* CrTi3C (space group Pm-3m): r2SCAN calculated bandgap 0.00 eV